First-principles data

When Ta3WMo2N4 [P4mm, tetragonal] is calculated with WC, the DOS within ~0.4 eV of E_F is 0.330 states/eV per atom.
We ran r2SCAN on P on the O site (P(O)) (site 2 of 3) in triiron tetraoxide [Cmcm, orthorhombic] (on 1 of 24 sublattice sites) and found that its DOS within ~0.4 eV of E_F is 0.404 states/eV per atom, its DOS spin polarization near E_F is 1.76 %, its total spin magnetic moment of the cell is 6.736 Bohr magnetons and its highest spin magnetic moment among all atomic sites is 3.904 Bohr magnetons.
We ran BEEF-vdW on Ta5V2C7 [R-3m] and found that its DOS within ~0.4 eV of E_F is 0.392 states/eV per atom.
When Se substituting for Te (site 2 of 3) in Sc3SiTe2 [C2/m] (1 in 12) is calculated with LDA, the DOS within ~0.4 eV of E_F is 0.420 states/eV per atom.
We ran r2SCAN on Ga on the Zn site (Ga(Zn)) in YSc2Zn [P4/mmm, tetragonal] (on 1 of 8 sublattice sites) and found that its DOS within ~0.4 eV of E_F is 1.135 states/eV per atom.
We ran r2SCAN on a neutral V vacancy in V3Mo4 [R-3] (28-atom cell) and found that its DOS within ~0.4 eV of E_F is 0.789 states/eV per atom.
When Al substituting for Si (site 2 of 2) in LaThPt4Si4 [C2/m] (1 in 12) is calculated with PBEsol, the DOS within ~0.4 eV of E_F is 0.511 states/eV per atom.
When Se on the S site (Se(S)) in 1T-niobium(IV) sulfide [P-3m1, trigonal] (12.5% Se-doped) is calculated with GFN1-xTB (tight binding) (remark: doubtful: it relaxed to a cell whose proportions differ from the given one's by over 8%), the DOS within ~0.4 eV of E_F is 0.994 states/eV per atom.
When neutral antisite Ag on the Sn sublattice (Ag(Sn)) (site 2 of 3) in AgSn5 [Fmmm, orthorhombic] (24-atom host supercell) is calculated with rev-vdW-DF2, the DOS within ~0.4 eV of E_F is 0.457 states/eV per atom.
We ran PBEsol on Sb on the Ti site (Sb(Ti)) in 211 MAX phase Ti2AlC (on 1 of 16 sublattice sites) and found that its DOS within ~0.4 eV of E_F is 0.403 states/eV per atom.
We ran HSE06 on Al on the Si site (Al(Si)) (next to 1 C) in Ge3SiC [Cm, monoclinic] (7.14% Al-doped) and found that its DOS within ~0.4 eV of E_F is 0.046 states/eV per atom.
We ran rev-vdW-DF2 on ZrNiBi [Pmma, orthorhombic] and found that its DOS within ~0.4 eV of E_F is 0.703 states/eV per atom.
When Y8CP3S4 [R-3m, rhombohedral] is calculated with r2SCAN+SOC, the DOS within ~0.4 eV of E_F is 0.263 states/eV per atom.
When BaCaZnIn [F-43m, cubic] is calculated with optB88-vdW, the DOS within ~0.4 eV of E_F is 0.750 states/eV per atom.
We ran HSE06+D3(BJ) on Cl substituting for Se (site 1 of 3) in NbSn2S3Se3 [P3m1] (1 in 12) (remark: doubtful: the average over energy may be far from the value at the Fermi level itself, and can even change the other way) and found that its DOS within ~0.4 eV of E_F is 0.165 states/eV per atom.
When La on the Lu site (La(Lu)) in LuCuSi [P63/mmc, hexagonal] (on 1 of 8 sublattice sites) is calculated with HSE06, the DOS within ~0.4 eV of E_F is 0.228 states/eV per atom.